Simulation summary

a-Ga2O3, H on metal at an O vacancy holding one H (charge -1; with two electrons trapped on metals) by LAK on r²SCAN geometries (remark: such values missed their lab check, which had only other elements; a learned potential made the glass; some sites include a lasting rearrangement of the glass; most sites are probably less stable than at charge +1) -> average absolute value of C_Q(²H) across 12 sites 0.080 MHz, smallest absolute ²H quadrupole coupling constant C_Q among 12 sites 0.059 MHz, ²H quadrupole coupling e²qQ/h (C_Q), largest magnitude among 12 sites 0.105 MHz, standard deviation (1σ) of the magnitude of the ²H quadrupolar coupling constant C_Q over 12 sites 0.013 MHz, size of the quadrupole coupling C_Q of ²H (mean over the 4 sites where it's bonded to 1 Ga) 0.084 MHz, size of the quadrupole coupling C_Q of ²H (mean over the 8 sites where it's bonded to 2 Ga) 0.078 MHz
indium gallium oxide (amorphous, 1 In per 1 Ga), H on metal at an O vacancy holding one H (charge -1; with two electrons trapped on metals) by LAK on r²SCAN geometries (remark: such values missed their lab check, which had only other elements; a learned potential made the glass; some sites may ionize in a larger cell; most sites are probably less stable than at charge +1) -> average absolute value of C_Q(²H) across 10 sites 0.074 MHz, smallest absolute ²H quadrupole coupling constant C_Q among 10 sites 0.050 MHz, ²H quadrupole coupling e²qQ/h (C_Q), largest magnitude among 10 sites 0.097 MHz, standard deviation (1σ) of the magnitude of the ²H quadrupolar coupling constant C_Q over 10 sites 0.015 MHz
amorphous InGaZnO_x (In/Ga/Zn molar ratio 3/1/1), H on metal at an O vacancy holding two H (charge 0) by LAK on r²SCAN geometries (remark: such values missed their lab check, which had only other elements; a learned potential made the glass) -> average absolute value of C_Q(²H) across 8 sites 0.069 MHz, smallest absolute ²H quadrupole coupling constant C_Q among 8 sites 0.060 MHz, ²H quadrupole coupling e²qQ/h (C_Q), largest magnitude among 8 sites 0.079 MHz, standard deviation (1σ) of the magnitude of the ²H quadrupolar coupling constant C_Q over 8 sites 0.008 MHz
a-InGaZnO4 model prepared by cooling at 270 K/ps, H on metal at an O vacancy holding one H (charge +1) by LAK on r²SCAN geometries (remark: such values missed their lab check, which had only other elements; a learned potential made the glass; some sites include a lasting rearrangement of the glass) -> average absolute value of C_Q(²H) across 24 sites 0.064 MHz, smallest absolute ²H quadrupole coupling constant C_Q among 24 sites 0.031 MHz, ²H quadrupole coupling e²qQ/h (C_Q), largest magnitude among 24 sites 0.094 MHz, standard deviation (1σ) of the magnitude of the ²H quadrupolar coupling constant C_Q over 24 sites 0.016 MHz, size of the quadrupole coupling C_Q of ²H (mean over the 4 sites where it's bonded to 1 Ga) 0.080 MHz, size of the quadrupole coupling C_Q of ²H (mean over the 4 sites where it's bonded to 1 Ga and 1 Zn) 0.072 MHz
amorphous InGaZnO_x (In/Ga/Zn molar ratio 4/1/1), hydroxyl's H at an O vacancy holding two H (charge +2) by HSE06 on r²SCAN geometries (remark: such values missed their lab check, which had only other elements; a learned potential made the glass; some sites include a lasting rearrangement of the glass) -> average absolute value of C_Q(²H) across 4 sites 0.217 MHz, smallest absolute ²H quadrupole coupling constant C_Q among 4 sites 0.165 MHz, ²H quadrupole coupling e²qQ/h (C_Q), largest magnitude among 4 sites 0.284 MHz, standard deviation (1σ) of the magnitude of the ²H quadrupolar coupling constant C_Q over 4 sites 0.055 MHz
amorphous InGaZnO_x (In/Ga/Zn molar ratio 1/4/1), H on metal at an O vacancy holding one H (charge +1) by r2SCAN (remark: such values missed their lab check, which had only other elements; a learned potential made the glass; some sites include a lasting rearrangement of the glass) -> average absolute value of C_Q(²H) across 6 sites 0.073 MHz, smallest absolute ²H quadrupole coupling constant C_Q among 6 sites 0.051 MHz, ²H quadrupole coupling e²qQ/h (C_Q), largest magnitude among 6 sites 0.083 MHz, standard deviation (1σ) of the magnitude of the ²H quadrupolar coupling constant C_Q over 6 sites 0.011 MHz
amorphous In2O3, hydroxyl's H at interstitial H (charge +1) by LAK on r²SCAN geometries (remark: such values missed their lab check, which had only other elements; a learned potential made the glass; some sites aren't minima in HSE06; some sites include a lasting rearrangement of the glass) -> average absolute value of C_Q(²H) across 16 sites 0.237 MHz, smallest absolute ²H quadrupole coupling constant C_Q among 16 sites 0.101 MHz, ²H quadrupole coupling e²qQ/h (C_Q), largest magnitude among 16 sites 0.299 MHz, standard deviation (1σ) of the magnitude of the ²H quadrupolar coupling constant C_Q over 16 sites 0.051 MHz, size of the quadrupole coupling C_Q of ²H (mean over the 4 sites where its O is bonded to 2 In) 0.233 MHz, size of the quadrupole coupling C_Q of ²H (mean over the 11 sites where its O is bonded to 3 In) 0.236 MHz
amorphous Ga-Zn oxide (Ga:Zn = 1:2), H on metal at interstitial H (charge -1) by HSE06 on r²SCAN geometries (remark: such values missed their lab check, which had only other elements; a learned potential made the glass; some sites include a lasting rearrangement of the glass; most sites probably have a lower form) -> average absolute value of C_Q(²H) across 8 sites 0.061 MHz, smallest absolute ²H quadrupole coupling constant C_Q among 8 sites 0.042 MHz, ²H quadrupole coupling e²qQ/h (C_Q), largest magnitude among 8 sites 0.079 MHz, standard deviation (1σ) of the magnitude of the ²H quadrupolar coupling constant C_Q over 8 sites 0.010 MHz